Calculated properties

crystal, space group, functional, remark, net spin moment [μB/atom]
wurtzite magnesium selenide, -, HSEsol, -, 0.00
tetragonal OsCeSi, P4/nmm, r2SCAN, -, 0.00
rhombohedral Ti2ScCuS6, R-3, r²SCAN+rVV10, -, 0.00
cubic LaO2, Fm-3m, PBE, -, 0.33
cubic TlIrLi2, Fm-3m, r2SCAN, -, 0.00
orthorhombic IrCo2Y2B6, Cmmm, r2SCAN, -, 0.00
K2CaZnF6, Fm-3m, r2SCAN, -, 0.00
cubic ZnPt6Mn, Fm-3m, r2SCAN, -, 0.00
hexagonal K2TiTe3O9, P63/m, r2SCAN, -, 0.00
orthorhombic Li3RbBr4, Pmn21, r2SCAN, -, 0.00
hexagonal SnNiLi4, P6/mmm, r2SCAN, -, 0.00
tetragonal CdCu2SiS4, I-42m, HSEsol, -, 0.00
rhombohedral GaNi3Mg2O8, R3m, r2SCAN, -, 0.21
Mn2Co4SnSi, P4/mmm, PBE, -, 1.25
orthorhombic Rh2ErCa2, Immm, r2SCAN, 4f moments left out, 0.00
orthorhombic ZnAu2Sr2As, Pmma, r2SCAN, -, 0.00